Calculations on interstitial Pt (Pt_i) in β-Si3N4 with DFT (r2SCAN) yield a Bader charge on Pt for defect charge state q = +1 of 0.26 e, a Bader charge on Pt for defect charge state q = 0 of -0.19 e and a Bader charge on Pt for defect charge state q = -2 of -1.34 e. Calculations on interstitial Pt in α-GeTe (R3m) with r2SCAN+rVV10 yield a Bader charge on Pt for defect charge state q = 0 of -0.65 e.